Computed values

Within r2SCANh, of the electrons alone, at long wavelengths, Bi2S6O21 [P-1] is found to have a n_max − n_min of 0.059 and a RI of 1.691.